formula  system  theory  remark  bond dissociation energy at 0 K [eV]
the gas-phase dissociation SnCl4(py) → SnCl3(py) + Cl  py: pyridine  r²SCAN-D4//ωB97X-D3(BJ)  not checked against measurements  3.29
gas-phase dissociation SiEt2Cl → SiEt2 + Cl  -  CCSD(T)//ωB97X-D3(BJ)  not checked against measurements  3.74
vapor-phase elimination of atomic H from TeHI to give TeI  -  r²SCAN-D4//ωB97X-D3(BJ)  not checked against measurements  2.44
the gas-phase dissociation WOBr3 → WBr3 + O  -  PBE0-D3(BJ)//ωB97X-D3(BJ)  not checked against measurements  6.88